Computed values

compound, case, theory, remark, result
"(In, Y)-codoped w-AlN with In on 4.17% and Y on 4.17% of cation sites", "fully relaxed, single Al44In2Y2N48 SQS, single domain", HSE06, not checked against measurements, "piezoelectric modulus e33 1.58 C/m²; piezoelectric modulus e31 -0.62 C/m²; piezoelectric modulus e15 -0.34 C/m²; thin-film piezoelectric stress constant e31,f (clamped) -1.14 C/m²"
wurtzite AlN doped with 8.33% La on the cation sites, "fully relaxed, single Al44La4N48 SQS, single domain", LDA, not checked against measurements, "piezoelectric modulus e33 1.68 C/m²; piezoelectric modulus e31 -0.66 C/m²; piezoelectric modulus e15 -0.50 C/m²; thin-film piezoelectric stress constant e31,f (clamped) -1.24 C/m²"
"Nb,N-codoped polar orthorhombic HfO2 (Pca2₁) with Nb on 12.5% of cation sites and N on 6.25% of anion sites", "zero external stress, one Hf28Nb4O60N4 SQS supercell, one domain, index 1 for the long axis and 3 for the polar axis, pointing along P relative to fluorite", HSE06, not checked against measurements, piezoelectric modulus e33 -1.17 C/m²; piezoelectric modulus e31 -2.28 C/m²; piezoelectric modulus e32 -1.55 C/m²; piezoelectric modulus e15 -0.46 C/m²; piezoelectric modulus e24 0.60 C/m²
"(Mg, Ta)-codoped w-AlN with Mg on 16.7% and Ta on 8.33% of cation sites", "(0001) film, εxx = εyy = -1%, single SQS cell (Al36Mg8Ta4N48), single ferroelectric domain", r²SCAN, not checked against measurements, "piezoelectric modulus e33 1.51 C/m²; piezoelectric modulus e31 -0.60 C/m²; piezoelectric modulus e15 -0.33 C/m²; thin-film piezoelectric stress constant e31,f (clamped) -1.14 C/m²"
Hf0.5Zr0.5O2 (Pca2₁), "(111)-oriented film, ε = -3% (biaxial), one Hf16Zr16O64 special quasirandom structure, monodomain, x1 along the long cell axis, x3 along P referenced to fluorite", r²SCAN+rVV10, not checked against measurements, piezoelectric modulus e33 -2.35 C/m²; piezoelectric modulus e31 -1.15 C/m²; piezoelectric modulus e32 -1.92 C/m²; piezoelectric modulus e15 -0.12 C/m²; piezoelectric modulus e24 0.76 C/m²
polar orthorhombic (Pca21) ZrO2 with Te on 12.5% of the cation sites, "zero external stress, one Zr28Te4O64 SQS supercell, one domain, index 1 for the long axis and 3 for the polar axis, pointing along P relative to fluorite", LDA, not checked against measurements, piezoelectric modulus e33 -1.10 C/m²; piezoelectric modulus e31 -1.26 C/m²; piezoelectric modulus e32 -1.27 C/m²; piezoelectric modulus e15 -0.32 C/m²; piezoelectric modulus e24 0.67 C/m²
wurtzite AlN with Mg on 25% of the cation sites and Ta on 12.5% of the cation sites, "(0001) film at -1% biaxial strain, one quasi-random Al30Mg12Ta6N48 cell, single domain", PBEsol, not checked against measurements, "piezoelectric modulus e33 1.84 C/m²; piezoelectric modulus e31 -0.63 C/m²; piezoelectric modulus e15 -0.37 C/m²; thin-film piezoelectric stress constant e31,f (clamped) -1.49 C/m²"
Al-doped polar orthorhombic HfO2 (Pca2₁) with Al on 12.5% of cation sites and charge-compensating vacancies on 3.12% of O sites, "(111)-oriented film, ε = 0% (biaxial), one Hf28Al4O62 special quasirandom structure, monodomain, x1 along the long cell axis, x3 along P referenced to fluorite", r²SCAN, not checked against measurements; a more distorted form of the stress-free polar phase is lower, piezoelectric modulus e33 -2.56 C/m²; piezoelectric modulus e31 -2.41 C/m²; piezoelectric modulus e32 -1.46 C/m²; piezoelectric modulus e15 -0.07 C/m²; piezoelectric modulus e24 0.45 C/m²
"(Zn, Ti)-codoped w-GaN with Zn on 16.7% and Ti on 16.7% of cation sites", "(0001) film, εxx = εyy = -2%, single SQS cell (Ga32Zn8Ti8N48), single ferroelectric domain", LDA, not checked against measurements, "piezoelectric modulus e33 0.65 C/m²; piezoelectric modulus e31 -0.63 C/m²; piezoelectric modulus e15 -0.34 C/m²; thin-film piezoelectric stress constant e31,f (clamped) -0.85 C/m²"
"HfO2:(Y,Ta) in the polar Pca2₁ phase, on 3.12% and 3.12% of cation sites respectively", "zero external stress, one Hf30YTaO64 SQS supercell, one domain, index 1 for the long axis and 3 for the polar axis, pointing along P relative to fluorite", LDA, not checked against measurements, piezoelectric modulus e33 -1.49 C/m²; piezoelectric modulus e31 -1.32 C/m²; piezoelectric modulus e32 -1.36 C/m²; piezoelectric modulus e15 -0.16 C/m²; piezoelectric modulus e24 0.72 C/m²
Mg-doped polar orthorhombic HfO2 (Pca2₁) with Mg on 3.12% of cation sites and charge-compensating vacancies on 1.56% of O sites, "(111)-oriented film, ε = +1% (biaxial), one Hf31MgO63 special quasirandom structure, monodomain, x1 along the long cell axis, x3 along P referenced to fluorite", PBEsol, not checked against measurements, piezoelectric modulus e33 -1.16 C/m²; piezoelectric modulus e31 -1.74 C/m²; piezoelectric modulus e32 -1.41 C/m²; piezoelectric modulus e15 -0.29 C/m²; piezoelectric modulus e24 0.64 C/m²
"(Mg, V)-codoped w-AlN with Mg on 33.3% and V on 16.7% of cation sites", "fully relaxed, single Al24Mg16V8N48 SQS, single domain", r²SCAN, not checked against measurements; functionals disagree widely, piezoelectric modulus e33 1.98 C/m²
wurtzite GaN doped with 25% Sc on the cation sites, "(0001) film, εxx = εyy = +3%, single SQS cell (Ga36Sc12N48), single ferroelectric domain", r²SCAN+rVV10, not checked against measurements, "piezoelectric modulus e33 2.37 C/m²; piezoelectric modulus e31 -0.33 C/m²; piezoelectric modulus e15 -0.11 C/m²; thin-film piezoelectric stress constant e31,f (clamped) -1.55 C/m²"
Ba-doped polar orthorhombic ZrO2 (Pca2₁) with Ba on 3.12% of cation sites and charge-compensating vacancies on 1.56% of O sites, "(111)-oriented film, ε = 0% (biaxial), one Zr31BaO63 special quasirandom structure, monodomain, x1 along the long cell axis, x3 along P referenced to fluorite", r²SCAN+rVV10, not checked against measurements, piezoelectric modulus e33 -1.65 C/m²; piezoelectric modulus e31 -1.63 C/m²; piezoelectric modulus e32 -2.06 C/m²; piezoelectric modulus e15 -0.26 C/m²; piezoelectric modulus e24 0.64 C/m²
wurtzite GaN doped with 66.7% Sc on the cation sites, "fully relaxed, single Sc32Ga16N48 SQS, single domain", r²SCAN+rVV10, not checked against measurements, "piezoelectric modulus e33 5.06 C/m²; piezoelectric modulus e31 -0.89 C/m²; piezoelectric modulus e15 -0.04 C/m²; thin-film piezoelectric stress constant e31,f (clamped) -4.86 C/m²"
polar orthorhombic (Pca21) HfO2 with Ce on 6.25% of the cation sites, "(001) film at -1% biaxial strain, one quasi-random Hf30Ce2O64 cell, single domain, axis 1 the long one and 3 along the polarization as counted from fluorite", r²SCAN, not checked against measurements, piezoelectric modulus e33 -1.04 C/m²; piezoelectric modulus e31 -1.34 C/m²; piezoelectric modulus e32 -1.41 C/m²; piezoelectric modulus e15 -0.13 C/m²; piezoelectric modulus e24 0.70 C/m²
wurtzite AlN doped with 16.7% Sc on the cation sites, "(0001) film, εxx = εyy = +1%, single SQS cell (Al40Sc8N48), single ferroelectric domain", r²SCAN, not checked against measurements, "piezoelectric modulus e33 2.20 C/m²; piezoelectric modulus e31 -0.62 C/m²; piezoelectric modulus e15 -0.20 C/m²; thin-film piezoelectric stress constant e31,f (clamped) -1.63 C/m²"
polar orthorhombic (Pca21) HfO2 with Co on 6.25% of the cation sites and compensating vacancies on 3.12% of the O sites, "stress-free, one quasi-random Hf30Co2O62 cell, single domain, axis 1 the long one and 3 along the polarization as counted from fluorite", r²SCAN, not checked against measurements, piezoelectric modulus e33 -1.07 C/m²; piezoelectric modulus e31 -1.69 C/m²; piezoelectric modulus e32 -1.46 C/m²; piezoelectric modulus e15 -0.28 C/m²; piezoelectric modulus e24 0.50 C/m²
wurtzite AlN with B on 4.17% of the cation sites and Gd on 4.17% of the cation sites, "stress-free, one quasi-random Al44B2Gd2N48 cell, single domain", PBEsol, not checked against measurements, "piezoelectric modulus e33 1.59 C/m²; piezoelectric modulus e31 -0.61 C/m²; piezoelectric modulus e15 -0.36 C/m²; thin-film piezoelectric stress constant e31,f (clamped) -1.14 C/m²"
Zr-doped wurtzite Al0.75Sc0.25N with Zr on 6.25% of cation sites and charge-compensating vacancies on 2.08% of cation sites, "fully relaxed, single Al32Sc12Zr3N48 SQS, single domain", HSE06, not checked against measurements, "piezoelectric modulus e33 2.75 C/m²; piezoelectric modulus e31 -0.65 C/m²; piezoelectric modulus e15 -0.21 C/m²; thin-film piezoelectric stress constant e31,f (clamped) -2.28 C/m²"
polar orthorhombic (Pca21) ZrO2 with Ti on 6.25% of the cation sites, "(111) film at -3% biaxial strain, one quasi-random Zr30Ti2O64 cell, single domain, axis 1 the long one and 3 along the polarization as counted from fluorite", r²SCAN, not checked against measurements, piezoelectric modulus e33 -2.45 C/m²; piezoelectric modulus e31 -1.67 C/m²; piezoelectric modulus e32 -2.49 C/m²; piezoelectric modulus e15 -0.26 C/m²; piezoelectric modulus e24 0.86 C/m²
wurtzite GaN doped with 8.33% In on the cation sites, "(0001) film, εxx = εyy = -1%, single SQS cell (Ga44In4N48), single ferroelectric domain", LDA, not checked against measurements, "piezoelectric modulus e33 0.75 C/m²; piezoelectric modulus e31 -0.58 C/m²; piezoelectric modulus e15 -0.39 C/m²; thin-film piezoelectric stress constant e31,f (clamped) -0.78 C/m²"
polar orthorhombic (Pca21) HfO2 with N on 3.12% of the anion sites and compensating vacancies on 1.56% of the O sites, "(111) thin film biaxially strained by -2%, Hf32O61N2 simulation cell, single-domain state, x_1 along the long axis, x_3 along P measured from fluorite", LDA, not checked against measurements, piezoelectric modulus e33 -1.52 C/m²; piezoelectric modulus e31 -0.82 C/m²; piezoelectric modulus e32 -1.33 C/m²; piezoelectric modulus e15 -0.03 C/m²; piezoelectric modulus e24 0.74 C/m²
"(Zn, Zr)-codoped w-AlN with Zn on 8.33% and Zr on 8.33% of cation sites", "(0001) film, εxx = εyy = -2%, single SQS cell (Al40Zn4Zr4N48), single ferroelectric domain", r²SCAN+rVV10, not checked against measurements, "piezoelectric modulus e33 1.39 C/m²; piezoelectric modulus e31 -0.78 C/m²; piezoelectric modulus e15 -0.49 C/m²; thin-film piezoelectric stress constant e31,f (clamped) -1.24 C/m²"